First-principles data

| formula | symmetry | case | theory | remark | formation energy [eV] |
|---|---|---|---|---|---|
| Al7 Cu1 | P4/mmm | neutral V_Al (site 1 of 4), 32-atom supercell, Al-rich conditions | DFT (r2SCAN) | doubtful | 0.83 |